First-principles data

r²SCAN predicts that an O atom (bonded to 4 Zn; 2.63 Å from the defect) at an O vacancy holding one H (charge -1; as H on metal; the missing O was bonded to 1 In and 2 Ga; nearest metals Ga at 1.6 Å, Ga at 1.8 Å, In at 2.3 Å, Zn at 3.2 Å and Zn at 3.2 Å) in amorphous InGaZnO4 of low density (4.75 g/cm³) (remark: such values missed their lab check; a learned potential made the glass; metals trap two of the electrons, and in HSE06 such forms are almost never as stable as charge +1) has a quadrupole coupling C_Q of ¹⁷O of 2.99 MHz and a field-gradient asymmetry η of 0.66.